crystal  system  theory  remark  isotropic ¹⁴N hyperfine coupling a [MHz]  axial ¹⁴N hyperfine coupling b (A∥ = a + 2b) [MHz]  net spin on the atom (in its Voronoi cell) [electrons]  net s spin on the atom (in its PAW sphere) [electrons]  net p spin on the atom (in its PAW sphere) [electrons]
wurtzite aluminum nitride  antimony incorporated on the nitrogen sublattice, charge +3, spin 3/2, about C3v symmetry, nucleus: N with 4 Al at 1.83 to 1.92 Å, 3.17 Å from the atom with the most spin, mean of 6 alike  HSE06  the ground state is unsure  3.37  1.54  0.084  0.005  0.058